Calculations on SrScPt2Zn (space group #119) with DFT (r2SCAN) yield a unit cell dimension a of 4.212 Å, a unit-cell parameter c of 11.94 Å, a crystallographic density D_x of 9.217 g cm⁻³, an average nearest-neighbor distance of 2.787 Å and a separation of the closest pair of atoms of 2.667 Å.
Calculations on a Pt_{Bi} center (site 2 of 2) in GeBi4Te7 (space group #164) (1 out of 12) with r2SCAN+rVV10 yield a unit cell dimension a of 4.330 Å, a unit-cell parameter c of 24.22 Å, a mean distance between the dopant and its 6 nearest neighbours of 2.772 Å and a change in average atomic volume of -2.138 %.
Calculations on a Li_{Ga} center in VCrFeGa (space group #216) (1 out of 8) with DFT (r2SCAN) (remark: doubtful) yield a unit cell dimension a of 5.846 Å, a mean distance between the dopant and its 8 nearest neighbours of 2.484 Å and a change in average atomic volume of 0.620 %.
Calculations on Ga2B2P3Sb (space group P1) with DFT (r2SCAN) yield a unit cell dimension a of 3.637 Å, a lattice parameter b of 8.298 Å and a unit-cell parameter c of 9.600 Å.
Calculations on a Zn_{Cd} center (site 4 of 4) in Cd4HgSeTe4 (space group #1) (1 out of 12) with DFT (r2SCAN) yield a unit cell dimension a of 4.561 Å, a lattice parameter b of 6.434 Å, a unit-cell parameter c of 12.06 Å, a mean distance between the dopant and its 4 nearest neighbours of 2.661 Å and a change in average atomic volume of -1.380 %.
With r2SCAN+D3(BJ), we obtain for Ta2Mo3S10 (space group #8) a unit cell dimension a of 23.90 Å, a lattice parameter b of 3.245 Å, a unit-cell parameter c of 7.092 Å, a crystallographic density D_x of 5.860 g cm⁻³, an average nearest-neighbor distance of 2.413 Å and a lattice parameter β (conventional cell) of 91.46 °.
With DFT (r2SCAN), we obtain for a Zn_{Al} center in In3Ga2Al2As7 (space group #119) (1 out of 4) a unit cell dimension a of 4.130 Å, a unit-cell parameter c of 41.18 Å, a mean distance between the dopant and its 4 nearest neighbours of 2.460 Å and a change in average atomic volume of -0.205 %.
With DFT (r2SCAN), we obtain for a Zr_{In} center in CsCl-type RhIn (3.7% Zr doping) a unit cell dimension a of 3.206 Å, a mean distance between the dopant and its 8 nearest neighbours of 2.769 Å and a change in average atomic volume of 0.222 %.
Calculations on Sc4AsSe4 (space group #87) with DFT (r2SCAN) yield a unit cell dimension a of 8.600 Å, a unit-cell parameter c of 5.484 Å, a crystallographic density D_x of 4.673 g cm⁻³, an average nearest-neighbor distance of 2.659 Å and a separation of the closest pair of atoms of 2.616 Å.
With hybrid DFT (HSE06), we obtain for Sr2Hf3S8 (space group #12) a unit cell dimension a of 14.32 Å, a lattice parameter b of 7.584 Å and a unit-cell parameter c of 6.479 Å.
With DFT (r2SCAN), we obtain for a Hf_{Pd} center in A15 V3Pd (1 out of 8) a unit cell dimension a of 4.805 Å, a mean distance between the dopant and its 12 nearest neighbours of 2.730 Å and a change in average atomic volume of 1.525 %.
With DFT (PBEsol), we obtain for Ca2CdBi2 (space group #36) a unit cell dimension a of 4.732 Å, a lattice parameter b of 17.53 Å, a unit-cell parameter c of 7.236 Å, a crystallographic density D_x of 6.754 g cm⁻³, an average nearest-neighbor distance of 3.034 Å and a separation of the closest pair of atoms of 2.903 Å.
Calculations on a Hf_{Sc} center (6-fold site) in Sc8C3NS3 (space group #166) (1 out of 16) with DFT (r2SCAN) yield a unit cell dimension a of 6.797 Å, a unit-cell parameter c of 17.55 Å, a mean distance between the dopant and its 6 nearest neighbours of 2.438 Å and a change in average atomic volume of -0.128 %.
Calculations on Sc6Al2PO11 (space group #1) (middle dopant–dopant configuration) with hybrid DFT (HSE06) yield a unit cell dimension a of 8.540 Å, a lattice parameter b of 8.551 Å, a unit-cell parameter c of 8.602 Å and a shortest P–P distance of 2.199 Å.
Calculations on a Br_{Se} center (site 3 of 4) in MgZnSSe (space group #6) (12.5% Br doping) with DFT (r2SCAN) yield a unit cell dimension a of 6.979 Å, a lattice parameter b of 4.043 Å, a unit-cell parameter c of 13.10 Å, a mean distance between the dopant and its 4 nearest neighbours of 2.746 Å and a change in average atomic volume of 1.777 %.
With DFT (r2SCAN), we obtain for Cd2Sn2As3Sb (space group #5) a unit cell dimension a of 13.71 Å, a lattice parameter b of 6.237 Å and a unit-cell parameter c of 6.269 Å.